Task: estimate the DFT-r2SCAN result for trigonal ordered Hf0.75Ti0.25P (space group P3m1, No. 156) (at 2.5 GPa) (remark: without LO-TO splitting).
Answer: maximum zone-center phonon frequency (no LO-TO splitting) 399 cm^-1